Simulation summary

At the GGA-PBEsol level, SnReTe4 (C2/m) shows an electronic density of states near the Fermi level (within about 0.2 eV) of 0.666 states/eV per atom, a spin polarization near the Fermi level of -0.56 % and a largest local spin magnetic moment μ_spin of 0.970 μ_B. At the GGA-PBEsol level, BaCaScTiO6 (F-43m) (with the lattice vectors of BaSrScTiO6) shows an electronic density of states near the Fermi level (within about 0.2 eV) of 0.594 states/eV per atom. When CeAu2Si2 (I4/mmm) is measured, the ordered moment is 1.29 μB (for Ce, neutron diffraction). At the r2SCAN+SOC level, CeAu2Si2 (I4/mmm) shows an electronic density of states near the Fermi level (within about 0.2 eV) of 0.955 states/eV per atom, a largest local spin magnetic moment μ_spin of 0.866 μ_B and a maximum absolute local orbital moment of 0.285 μ_B. At the LDA level, WC-type NbN (applied [1-100]–[0001] shear of +0.75%) shows an electronic density of states near the Fermi level (within about 0.2 eV) of 0.129 states/eV per atom. At the WC level, TaPdNi2 (P4/mmm) (with the lattice vectors of TaFeNi2) shows an electronic density of states near the Fermi level (within about 0.2 eV) of 1.514 states/eV per atom, an average v_F of 2.002 10⁵ m/s and a largest local spin magnetic moment μ_spin of 0.001 μ_B. At the GGA-PBEsol level, Sr2Ni2As2N (C2/m) shows an electronic density of states near the Fermi level (within about 0.2 eV) of 0.592 states/eV per atom, a G_Hill of 34.60 GPa, a VRH Young's modulus of 88.83 GPa, a Poisson's ratio (Hill) of 0.283, a longitudinal sound velocity v_l (polycrystalline) of 4.393 km s⁻¹ and a shear sound speed (polycrystalline) of 2.414 km s⁻¹. According to HSE, Sc2SbSe (R-3m) has an electronic density of states near the Fermi level (within about 0.2 eV) of 0.380 states/eV per atom and an average v_F of 6.169 10⁵ m/s. At the r²SCAN level, Ta3Nb2W3 (Immm) shows an electronic density of states near the Fermi level (within about 0.2 eV) of 0.868 states/eV per atom. According to GGA-PBEsol, delafossite RhPdO2 (-2.4% axial strain along [0001] at fixed cross-section) has an electronic density of states near the Fermi level (within about 0.2 eV) of 0.151 states/eV per atom, an average v_F of 5.789 10⁵ m/s, a strain-induced change in total energy of 10.59 meV/atom and a tension-positive uniaxial stress of -11.82 GPa. According to r²SCAN, Na2Hg2CaBi2 (R-3m) ((0001) biaxial strain, ε = +1%) has an electronic density of states near the Fermi level (within about 0.2 eV) of 0.318 states/eV per atom, a strain-induced change in total energy of 1.161 meV/atom and an average in-plane stress (tensile positive) of 0.654 GPa. According to GGA-PBEsol, Mn2SeTe (Pmmn) (with the lattice vectors of Cd2SeTe) has an electronic density of states near the Fermi level (within about 0.2 eV) of 0.438 states/eV per atom, a spin polarization near the Fermi level of 1.45 % and a largest local spin magnetic moment μ_spin of 4.347 μ_B. At the LAK level, Ir3Ga (Fm-3m) shows an electronic density of states near the Fermi level (within about 0.2 eV) of 0.667 states/eV per atom, an average v_F of 3.406 10⁵ m/s, a spin polarization near the Fermi level of -21.41 % and a largest local spin magnetic moment μ_spin of 1.065 μ_B. At the optB88-vdW level, CuSb (P21/m) (under an applied pressure of 4 GPa) shows an electronic density of states near the Fermi level (within about 0.2 eV) of 0.397 states/eV per atom and an average v_F of 9.837 10⁵ m/s. According to HSE, MnAgCuAl (F-43m) ((001) biaxial strain, ε = +2%) has an electronic density of states near the Fermi level (within about 0.2 eV) of 0.259 states/eV per atom, a spin polarization near the Fermi level of -21.32 % and a largest local spin magnetic moment μ_spin of 4.214 μ_B. According to GGA-PBEsol, Ni3Cu7 (C2/m) has an electronic density of states near the Fermi level (within about 0.2 eV) of 0.609 states/eV per atom. According to GGA-PBEsol, CaZn2Sn2 (I4/mmm) has an electronic density of states near the Fermi level (within about 0.2 eV) of 0.311 states/eV per atom. According to AM05, Mn5V3 (Cmmm) (remark: doubtful) has an electronic density of states near the Fermi level (within about 0.2 eV) of 1.079 states/eV per atom, a spin polarization near the Fermi level of -24.60 % and a largest local spin magnetic moment μ_spin of 2.971 μ_B. At the LDA level, Cu2ZnSi2 (C2/m) shows an electronic density of states near the Fermi level (within about 0.2 eV) of 0.292 states/eV per atom. According to r2SCAN-L, Hf2Mn3Ga (R-3m) (under an applied pressure of 5 GPa) has an electronic density of states near the Fermi level (within about 0.2 eV) of 0.873 states/eV per atom. At the r2SCAN+SOC level, Mn2FeAl (Fm-3m) (remark: not the ground state) shows an electronic density of states near the Fermi level (within about 0.2 eV) of 0.582 states/eV per atom, a largest local spin magnetic moment μ_spin of 3.013 μ_B and a maximum absolute local orbital moment of 0.023 μ_B. At the r²SCAN level, Pt2NiIrAl6 (P3m1) shows an electronic density of states near the Fermi level (within about 0.2 eV) of 0.274 states/eV per atom. At the EV93 level, Hg2SnS2Te (I4/mmm) (under an applied pressure of 3 GPa) shows an electronic density of states near the Fermi level (within about 0.2 eV) of 0.270 states/eV per atom. According to r²SCAN, Ni2Ag2In5Bi (P3m1) has an electronic density of states near the Fermi level (within about 0.2 eV) of 0.459 states/eV per atom. At the optB88-vdW+U+SOC level, YFe2C6 (P-31m) (remark: doubtful: the cell's symmetry or starting geometry may have kept it from a lower structure) shows an electronic density of states near the Fermi level (within about 0.2 eV) of 0.434 states/eV per atom.